Calculated properties

rev-vdW-DF2 predicts that the band of the Si-O stretch of OH bonded to Si (the 3rd highest in wavenumber of 3 such; one mode per cell) at the reacting site before the step O-H* + O-SiMe2(NMe2)* → (O)2SiMe2* + HNMe2 (earlier: SiMe2(NMe2)2 binds at O-H and loses NMe2 as HNMe2) on amorphous SiO2 with a surface OH density of 4.1 nm⁻² (1.5 nm² supercell) (remark: one small patch, and a learned potential made the glass) has a mean length of the stretching bonds of 1.643 Å.